formula, symmetry, case, method, remark, result
(11-20) mitrofanovite Pt₃Te₄ surface, R-3m, film 4.0 angstroms in thickness, MS-B86bl, -, density of states N(E) averaged over approximately EF ± 0.2 eV 0.649 states/eV per atom
Th₂N₂Se, P-3m1, -, hybrid DFT (HSE06), -, cell volume per atom 20.1 Å³ per atom
cinnabar CdTe, -, "Ni_Cd, 16.7% Ni doping", PBEsol+DMFT, -, largest screened d-shell local moment in the paramagnetic phase 0.673 Bohr magnetons; highest instantaneous on-site magnetic moment of the d electrons 1.059 Bohr magnetons
Sn2Ge2SeTe3, R3m, "Bi substituting for Ge (next to 3 Se and 3 Te), 1 in 8", hybrid DFT (HSE06), doubtful: it includes the strain energy of another functional's geometry, substitution energy E_sub 0.41 eV